Computed values

r²SCAN predicts that monoclinic HfO2 in P21/c, #14 (ε_biax = -0.75% in the (001) plane) has a mean in-plane stress σ∥ (positive = tensile) of -3.403 GPa.
PBEsol predicts that MnCoGeSi in P21, #4 has a ΔHf of -0.4 eV per atom.
HSE06 gives CaP6 in Pm-3m, #221 a computed Eg of 0.0 eV.
r²SCAN gives Sr3SiS in P3m1 a computed Eg of 0.8 eV.
rev-vdW-DF2 predicts that TaWSe2Te2 in P-6m2, #187 has a ΔHf of -0.4 eV per atom.
PBE predicts that LiH2OCl in Cmcm, #63 (ε_biax = +0.75% in the (100) plane) (remark: doubtful) has a hole effective mass (harmonic mean over directions) of 1.728 m_0.
r²SCAN gives NaLiSn4As4 in P2/m (-0.8% biaxial strain in the (001) plane) a largest As–ligand distance in the first coordination shell of 3.012 Å and a strain component in the direction normal to (001) of 0.489 %.
PBE predicts that a sheet of Ge2PtS3Se3 (+1% biaxial strain in its plane) has a strain energy of 2.081 meV/atom and an avg. in-plane σ2D (tension > 0) of 0.995 N/m.
PET-OMat-S (machine-learned potential) gives Ti3VO8 in Cm (+1% biaxial strain in the (001) plane) a V/N of 12 Å³/atom.
PBEsol gives ordered Hg0.5Zn0.5S in P2, #3 (+1.2% uniaxial deformation along [001]) a largest S–ligand distance in the first coordination shell of 2.612 Å and a strain averaged over the two transverse directions of -0.461 %.
LDA gives PbAl2TiO6 in I-42m a V/N of 10 Å³/atom.
PBEsol gives InScO3 in R3c, #161 a V/N of 12 Å³/atom.
PBE gives AlBN2 in P3m1, #156 a ΔHf of -0.9 eV per atom.
PBE gives MgZn2Te3 in P-4m2, #115 ([100]–[001] shear strain: +2.25%) a computed Eg^dir of 1.528 eV.
PBE gives Sr2TiPbO6 in Amm2, #38 a V/N of 14 Å³/atom.
PBEsol gives Ruddlesden–Popper K2NiF4 ([100]–[001] shear strain: +2.25%) a total magnetic moment per atom of 0.0 Bohr magnetons per atom.
rev-vdW-DF2 gives ordered GeS0.25Te0.75 in Pm, #6 an a-axis length of 4.309 Å, a cell length b of 4.116 Å, a lattice parameter c of 11.91 Å, a density of 5.557 g/cm³, an average nearest-neighbour interatomic distance of 2.717 Å and an interaxial angle β in the conventional cell of 93.73 degrees.
Stillinger-Weber (force field) gives ordered CdS0.8Se0.2 in Cm, #8 a bulk modulus B of 59 GPa.
HSE06@PBE predicts that Cd4CF4 in I4/mmm, #139 has a computed Eg^dir of 2.788 eV.
r²SCAN gives ZrNb5CN5 in P3m1, #156 (+2% uniaxial deformation along [11-20]) a V/N of 11 Å³/atom.
WC predicts that MgZrN2 in R-3m, #166 has an elastic stiffness constant C33 of 339.8 GPa, an elastic stiffness constant C44 of 100.8 GPa, a Poisson's ratio (Voigt–Reuss–Hill average) of 0.208, a vL (polycrystal) of 8.335 km s⁻¹, a speed of sound (shear waves, polycrystal) of 5.063 km s⁻¹ and a Debye temperature (elastic) of 738.4 K.
PET-OMat-S+D3(BJ) (machine-learned potential) predicts that MgGaSe2I in P2/m, #10 has a V/N of 27 Å³/atom.
r²SCAN gives rhombohedral LaAlO3 in R-3c, #167 a lowest zone-center optical phonon frequency (negative if imaginary) of 32.11 cm⁻¹.
GW (G₀W₀@PBE) gives ScAl3O6 in P-3m1, #164 (pressure: 12 GPa) a computed Eg^dir of 6.804 eV.